| formula | space group | system | theory | adsorption energy of whole O2 in RPBE [eV] |
|---|---|---|---|---|
| NdAg6Zn6 | Immm | (011) slab | RPBE | -1.27 |
| Mn3Pd5 | Cmmm | (221) surface | RPBE | -0.85 |
| MgPd4Au4 | I4/mmm | (301) slab | RPBE | -0.18 |
| Mn3Pd7 | C2/m | (11-2) slab | RPBE | -0.77 |
| rocksalt NbC | Fm-3m | (100) slab | RPBE | -1.65 |
| L11 PtCu | - | (01-12) slab | RPBE | -0.47 |
| Pd6Ag3Ge | P21/m | (31-1) surface | RPBE | -0.36 |
| Pd6Au2Al | P42/mnm | (301) slab | RPBE | -0.64 |
| MnPd5 | P-62m | (0001) surface | RPBE | -0.71 |
| MnPd2 | Cmmm | (131) surface | RPBE | -0.84 |